First-principles data

A neutral P vacancy (site 2 of 3) in Ga6NP5 in C222 (24-atom cell) was studied in HSE06 hybrid DFT, where its theoretical widest gap near the Fermi level equals 0.414 eV and its theoretical gap between filled and empty levels equals 0.000 eV. monoclinic Cs2SrSn2S4 in C2/m was studied in DFT-LDA, where its bulk modulus equals 29 GPa. A thin (10-10)-oriented layer of TaCrAlC (about 8 Å thick (on the ordered crystal's own axes), with Ti for the outermost Al) was studied in DFT (PBEsol) (remark: doubtful), where its theoretical band gap equals 0.00 eV. rhombohedral Mn3Co2Te6 in R-3 was studied in DFT (PBEsol), where its elastic constant C13 equals 49.63 GPa, its elastic constant C33 equals 111.7 GPa, its elastic constant C44 equals 48.24 GPa, its highest zone-centre vibration of the computed cell equals 214.7 cm⁻¹, its largest spin moment on one atom equals 3.224 μB and its energy of mixing from Co5Te6 and Mn5Te6 in the R-3 structure equals 13.10 meV/atom. Within rVV10, a neutral Nb vacancy in NbSeBr3 in P2/c (40-atom cell, from the pure elements) is found to have a formation energy of 3.91 eV. Re replacing Cu in stannite Cu2ZnSiTe4 (1 in 10) was studied in DFT (PBEsol) (remark: doubtful), where its substitution energy equals 3.77 eV. Sb replacing P in monoclinic InAl3N3P in Pm (1 in 4) was studied in HSEsol, where its theoretical widest gap near the Fermi level equals 0.789 eV. Within DFT (PBEsol), Cd2Hg2Mg5ZnSe10 in Pm is found to have an onset of strong absorption (10 per μm) of 2.506 eV, a reflectance at 589 nm of 23.23 %, a refractive index at 589 nm of 2.829, a refractive index at 193 nm of 2.156 and an extinction coefficient at 193 nm of 1.698.